DFT results

[r2SCAN] Bi2O3 [#164]: G = 29 GPa, elastic modulus (E) = 82 GPa [lab value: Bi2O3 (β (tetragonal)): Young's modulus 90 GPa (490 nm film on fused quartz, (021) oriented, nanoindentation)]
[r2SCAN] NiMnTi2N4 [#65]: density = 5.94 g/cc, energy relative to the most stable decomposition products = 79 meV/atom, energy of cohesion = 5.62 eV/atom, electronic DOS g(EF) = 0.35 per eV per atom
[r2SCAN] SrTiCu [#63]: density = 3.92 g/cc, energy relative to the most stable decomposition products = 146 meV/atom, energy of cohesion = 3.41 eV/atom, electronic DOS g(EF) = 0.58 per eV per atom
[r2SCAN] Fe7Co3Al10 (112) [#123]: γ_surf = 2.3 J m⁻²
[r²SCAN+rVV10] CrTi3Se6S2 [#12], element: Mg: Mg insertion capacity = 71 mAh/g
[r2SCAN] Ba2MgIrO6 [P63mc]: compression modulus = 101 GPa
[r²SCAN+U+rVV10] Ca3Co2O5Br2 [#44]: G = 34 GPa, elastic modulus (E) = 84 GPa
[r²SCAN+rVV10] MgSiTeO5 [C2/c]: E_form = -2.4 eV/atom
[r²SCAN+DMFT at 600 K with a fixed double counting, paramagnetic] ZrTi2Fe2Rh3Sn3 [#44], double counting: fixed, bands: r2scan, kelvin: 600: charge gap of the paramagnetic DMFT solution = 0.0 eV, largest PM-state long-lived site magnetic moment along one axis calculated with DMFT = 0.91 μB, largest DMFT instantaneous local moment m_inst along the spin quantisation axis = 1.85 μB
[r2SCAN] Ba3Ru2P4 [#2]: mean atomic volume = 26 A^3/atom
[PBEsol] Ti5VCrBi [#25]: computed energy gap = 0.0 eV
[r2SCAN] NbMnAuSnSi [P21/m]: largest local moment = 3.03 μB, saturation magnetic polarisation Js = 0.00 T, magnitude of the spin polarization at the Fermi level = 0.00 %, FM stabilisation energy against the most favourable competing order = -48 meV per magnetic atom
[r2SCAN] LiAl(CO3)2 [#148]: density = 2.95 g/cc, energy relative to the most stable decomposition products = -48 meV/atom, energy of cohesion = 5.84 eV/atom
[r²SCAN+U] InTiIrO5 [Pna21]: density = 8.35 g/cc, energy relative to the most stable decomposition products = 108 meV/atom
[r2SCAN] Ta5Sn4 [#83]: computed energy gap = 0.0 eV
[r2SCAN] Li5BiO [#33]: computed minimum vertical gap between the valence and conduction bands = 1.70 eV
[r2SCAN] ZnAl2Se4 [#63]: E_form = -0.7 eV/atom
[r2SCAN] Ge3N4 (40-1) [#8] (remark: may be polar): γ_surf = 0.8 J m⁻²
[r²SCAN+rVV10] Be3As2 [#122]: compression modulus = 83 GPa
[r²SCAN+rVV10] LuCuTe2 [#166]: computed V(dE_g/dV) = 2.17 eV, bandgap shift per unit pressure = -34.9 meV per GPa, computed dE_g^dir/d ln V = 0.42 eV
[r2SCAN] Fe24AsS23 (001) [#99]: γ_surf = 0.0 J m⁻²
[r²SCAN+U] Cu8Cr4Ge3O16 [P2/m]: density = 5.80 g/cc, energy relative to the most stable decomposition products = 29 meV/atom
[r²SCAN+rVV10] ordered PdSe0.5S0.5 [#26]: mean atomic volume = 18 A^3/atom
[r²SCAN+U] TiV2O4 [#62]: E_form = -2.6 eV/atom
[r2SCAN] MgZn3S4 [P-4m2]: density = 3.56 g/cc, energy of cohesion = 3.38 eV/atom
[HSE06] Rb2CaSc2Te5 [R3m]: computed minimum vertical gap between the valence and conduction bands = 1.36 eV, computed band gap in the presence of spin-orbit coupling = 0.69 eV
[r2SCAN] TiPdAu3 [#8]: density = 15.15 g/cc, energy relative to the most stable decomposition products = -39 meV/atom, energy of cohesion = 4.24 eV/atom, electronic DOS g(EF) = 0.34 per eV per atom
[r²SCAN+rVV10] Sn2RuSe6 [#156]: computed minimum vertical gap between the valence and conduction bands = 0.47 eV
[r2SCAN] Th2NiP2 (11-28) [#194], non-spin-polarized: work function Φ = 3.0 eV
[r2SCAN] Fe2Ga2Ge3 [#12]: E_form = 0.0 eV/atom
[PBEsol] Ca2Nb2O6F [Fd-3m] (remark: the magnetic order is undecided): magnetic moment per atom = 0.1 μB per atom
[r²SCAN+rVV10] Ag5S3 [#5]: mean atomic volume = 20 A^3/atom